Simulation summary

At the DFT-r2SCAN level, Sr2PN3 [Cmce] (at 300 K) shows a phonon frequency at 50% of cumulative κ_lat (grain size 100 nm) of 79 cm-1 and a phonon frequency at 90% of cumulative κ_lat (grain size 100 nm) of 378 cm-1.